Y$_{4}$Ti$_{2}$Nb$_{2}$O$_{15}$ (Imm2) / r2SCAN meta-GGA / DOS effective mass m$_{d}$* of the conduction band 3.7 m₀ / effective density of states for electrons at T = 300 K 1.8e+20 cm^-3 / energy separation to the next conduction band 0.05 eV / hole effective mass m$_{h}$* 2.7 m₀ / DOS effective mass m*$_{DOS}$ (holes) 3.8 m₀ / valence band effective density of states N$_{v}$ at 300 K 1.8e+20 cm^-3
RbBaScSi$_{3}$O$_{9}$ (P2$_{1}$/c) / r2SCAN meta-GGA / DOS effective mass m$_{d}$* of the conduction band 0.53 m₀ / effective density of states for electrons at T = 300 K 9.7e+18 cm^-3 / energy separation to the next conduction band 0.34 eV / hole effective mass m$_{h}$* 13 m₀ / DOS effective mass m*$_{DOS}$ (holes) 18 m₀ / valence band effective density of states N$_{v}$ at 300 K 1.9e+21 cm^-3